Q: What does r2SCAN+rVV10 give for glassy As40Te42Se18 (remark: a learned potential made the glass; this method failed its lab check; its conductivities tend to be low)?
A: The thermal conductivity at 300 K from Allen-Feldman theory is 0.124 W m-1 K-1 and the thermal diffusivity κ/(ρc) at 300 K is 0.0997 mm²/s.

Task: estimate the a learned potential result for glassy 65.4SiO2·28.2Al2O3·6.4TiO2.
Answer: specific mass 2.476 g/cc, atom density 72.634 atoms/nm³ and average coordination number of the cations 4.156

Q: What does HSE06 hybrid DFT give for the point defect Cu_{Si} in glassy Si40N40O20 (at.%) (mean value for the sites sampled) (remark: this method failed its lab check in oxides; a learned potential made the glass; only 1 of 6 sites gave a value)?
A: The effective correlation energy U_eff at q = -1 is 1.34 eV.

Task: estimate the r2SCAN+rVV10 result for glassy Hf0.58La0.28Si0.08Ba0.06O1.447N0.236 (remark: a learned potential made the glass; this method failed its lab check; its conductivities tend to be low).
Answer: AF thermal conductivity at 100 K 0.379 W m-1 K-1, AF thermal conductivity at 150 K 0.501 W m-1 K-1, AF thermal conductivity at 200 K 0.589 W m-1 K-1, AF thermal conductivity at 250 K 0.652 W m-1 K-1, AF thermal conductivity at 400 K 0.750 W m-1 K-1 and AF thermal conductivity at 500 K 0.780 W m-1 K-1

Q: What does r2SCAN+rVV10 give for glassy Al0.58Hf0.27Si0.15O0.684N0.684 (remark: a learned potential made the glass)?
A: The harmonic specific heat at 500 K is 0.558 J/(g K) and the harmonic specific heat at 600 K is 0.587 J/(g K).

Task: estimate the HSE06 hybrid DFT result for the point defect Si_{N} in glassy Si42.86N57.14 (at.%) (mean value for the sites sampled) (remark: this method failed its lab check in oxides; a learned potential made the glass).
Answer: (-/+) charge transition level above the VBM 2.21 eV and (-/+) charge transition level below the CBM 2.00 eV

Q: What does r2SCAN meta-GGA give for N on O's site in amorphous Al2O3 (mean over sites, Fermi level at the valence band's top, against N2 molecules and O2 molecules) (remark: the same calculation in HSE06 failed its lab check; a learned potential made the glass)?
A: The defect formation enthalpy in charge state +1 is 4.69 eV, the defect formation enthalpy in charge state 0 is 5.30 eV and the defect formation enthalpy in charge state -1 is 6.88 eV.

Q: What does r2SCAN+rVV10 give for glassy Hf0.56La0.27Si0.17O1.052N0.542 (remark: a learned potential made the glass)?
A: The specific mass is 7.75 g/cc.

Q: What does r2SCAN+rVV10 give for glassy Ge40Te22Se38 (remark: a learned potential made the glass)?
A: The specific mass is 4.84 g/cc.

Task: estimate the r2SCAN+rVV10 result for amorphous Nb48Hf30Ta14Ti8 oxide (remark: a learned potential made the glass; this method failed its lab check; its conductivities tend to be low).
Answer: AF thermal conductivity at 600 K 0.850 W m-1 K-1

Q: What does r2SCAN+rVV10 give for amorphous Ge5Te85Se10 (remark: a learned potential made the glass; this method failed its lab check; its conductivities tend to be low)?
A: The AF thermal conductivity at 600 K is 0.141 W m-1 K-1.

Q: What does r2SCAN+rVV10 give for amorphous Pb46Bi39W15 oxide (remark: a learned potential made the glass)?
A: The harmonic specific heat at 100 K is 0.133 J/(g K), the harmonic specific heat at 150 K is 0.170 J/(g K), the harmonic specific heat at 200 K is 0.196 J/(g K), the harmonic specific heat at 250 K is 0.214 J/(g K), the harmonic specific heat at 300 K is 0.227 J/(g K) and the harmonic specific heat at 400 K is 0.243 J/(g K).

Task: estimate the r2SCAN+rVV10 result for amorphous Ta51Si26Ti23 oxide (remark: a learned potential made the glass).
Answer: mean Born effective charge of oxygen -2.31 e, mean Born effective charge of silicon 3.93 e, mean Born effective charge of tantalum 5.94 e and mean Born effective charge of titanium 4.84 e

Q: What does r2SCAN meta-GGA give for amorphous Co56Fe23B21 (remark: a learned potential made the glass)?
A: The harmonic specific heat at 500 K is 0.489 J/(g K) and the harmonic specific heat at 600 K is 0.498 J/(g K).

Q: What does r2SCAN+rVV10 give for glassy 47.1La2O3·52.9SrO (remark: a learned potential made the glass)?
A: The harmonic specific heat at 100 K is 0.194 J/(g K), the harmonic specific heat at 150 K is 0.266 J/(g K), the harmonic specific heat at 200 K is 0.311 J/(g K), the harmonic specific heat at 250 K is 0.339 J/(g K), the harmonic specific heat at 300 K is 0.357 J/(g K) and the harmonic specific heat at 400 K is 0.378 J/(g K).

Q: What does r2SCAN+rVV10 give for glassy (HfO2)0.53(ZrO2)0.34(TiO2)0.13 (remark: a learned potential made the glass; this method failed its lab check; its conductivities tend to be low)?
A: The AF thermal conductivity at 600 K is 1.06 W m-1 K-1.